DFT results

Crystal; Functional; Remark; Adsorption energy difference between the foot of the step and the terrace (step minus terrace, negative if the step is favored) [eV]
a single Zr adatom at an A step (with a square microfacet) of Pd(111); r²SCAN+rVV10; "the adatom is metastable, as it's lower once it enters or rearranges the surface; the program warned about an electronic state; the slab's magnetism may be an artefact"; -1.385
a single W adatom at an A step (with a square microfacet) of Os(0001); r²SCAN+rVV10; -; -1.676